First-principles data

CsBi2F7 [Cmmm], +0.75% uniaxial strain along [001] | hybrid DFT (HSE06) | longest F–X distance (X = first-shell neighbor) 2.344 Å | avg. transverse strain εT -0.118 %